At the BEEF-vdW level, A15 Cr3Ga shows a net magnetic moment of 0.0 μB/atom.
According to OFR2, CuF in F-43m has a net magnetic moment of 0.0 μB/atom.
According to RPBE, Ti2Ga in P63/mmc, No. 194 has a net magnetic moment of 0.0 μB/atom.
At the BLYP level, pyrite-type MnSe2 in Pa-3, No. 205 (remark: in its own antiferromagnetic order) shows a net magnetic moment of 0.0 μB/atom. Experimentally, MnSe2 (P-3m1) has a saturation moment per atom of 1.3 μB (monolayer, film, approximate, MBE-grown on GaSe-seeded GaAs).